{"formula": "SrMg2O3", "sg": "Immm", "xc": "DFT-HSE06", "electronic contribution to the dielectric constant": 3.18, "real part of the refractive index": 1.78, "Δn": 0.034, "reflectance in the transparent region below the gap": 0.079, "high-frequency polarizability α∞ [Å³ per formula unit]": 7.35}
{"formula": "SrHfWO6", "sg": "P-31c", "case": "at 300 K", "xc": "DFT-r2SCAN", "lattice heat conductivity [W m-1 K-1]": 3.8, "lattice thermal conductivity without isotope scattering [W m-1 K-1]": 3.8, "lattice thermal conductivity κL for 100 nm grains [W m-1 K-1]": 2.7, "lattice thermal diffusivity [mm²/s]": 1.7, "constant-volume heat capacity [MJ/(m³ K)]": 2.17, "anharmonic phonon line width in % of frequency (heat-capacity-weighted average)": 2.7}
{"formula": "NbZrC2", "sg": "R-3m, rhombohedral", "xc": "DFT-r2SCAN", "TCR at 300 K [% per K]": 0.45, "77 K resistivity [μΩ-cm]": 2.1, "lowest 8 nm nanowire resistivity among the three axes at 300 K [μΩ-cm]": 35, "electronic mean free path λ at T = 300 K weighted by contribution to the current [nm]": 5.0, "τ_Drude (300 K) [fs]": 6.6, "electronic contribution to the thermal conductivity at 300 K (Wiedemann–Franz law) [W m-1 K-1]": 32}
{"formula": "La3MnInS7", "sg": "P63", "case": "at 600 K", "xc": "DFT-r2SCAN", "median mean free path Λ of thermal energy carriers [nm]": 20, "median velocity of the phonons responsible for heat conduction [km s⁻¹]": 2.2, "thermal-conductivity-weighted median phonon lifetime [ps]": 7.0}
{"formula": "UCu2Ba2Se5", "sg": "C2/m, monoclinic", "xc": "r2SCAN+rVV10", "remark": "without LO-TO splitting", "top zone-centre optical mode [cm-1]": 220}
{"formula": "YB2C2", "sg": "P4/mbm, tetragonal", "xc": "DFT-r2SCAN", "average phonon frequency of the Y atoms [cm-1]": 161, "average phonon frequency of the B atoms [cm-1]": 712, "average phonon frequency of the C atoms [cm-1]": 690}
{"formula": "BeK4As2", "sg": "R-3m, rhombohedral", "case": "hole-type charge carriers", "xc": "r2SCAN+SOC", "remark": "The undoped crystal's own electrons and holes change the coefficient by 10 μV/K or more up to 10¹⁸ per cm³ at 900 K, and the second set's often at heavier doping and lower temperature too. Those values hang on the gap, and on giving electrons and holes the same relaxation time. r2SCAN usually makes a gap too narrow. HSE06 gives these bands a gap of 1.55 eV; The holes are so heavy that they may hop rather than move in bands, which the calculation assumes", "maximum power factor divided by relaxation time at 300 K [×10¹⁰ W/(m K² s)]": 16, "maximum power factor divided by relaxation time at 600 K [×10¹⁰ W/(m K² s)]": 17, "maximum power factor divided by relaxation time at 900 K [×10¹⁰ W/(m K² s)]": 17}
{"formula": "CaYCuTe3", "sg": "P21/m", "case": "holes", "xc": "r2SCAN+SOC", "remark": "The undoped crystal's own electrons and holes change the coefficient by 10 μV/K or more up to 10¹⁸ per cm³ at 600 K and up to 10¹⁹ at 900 K, and the second set's often at heavier doping and lower temperature too. Those values, of which some even have their sign reversed, hang on the gap, and on giving electrons and holes the same relaxation time. r2SCAN usually makes a gap too narrow. HSE06 gives these bands a gap of 0.91 eV", "Seebeck coefficient at 900 K and a carrier concentration of 1e+18 cm⁻³ [μV K⁻¹]": -59, "Seebeck coefficient at 900 K and a carrier concentration of 1e+19 cm⁻³ [μV K⁻¹]": 251, "Seebeck coefficient at 900 K and a carrier concentration of 1e+20 cm⁻³ [μV K⁻¹]": 238, "Seebeck coefficient at 900 K and a carrier concentration of 1e+21 cm⁻³ [μV K⁻¹]": 73}